compound, symmetry, theory, remark, ScS–PbS mixing energy (Fm-3m endmembers as reference) [meV per atom]
PbSc3S4, Pm-3m, vdW-DF-cx, doubtful: it includes the strain energy of another functional's geometry, 244.2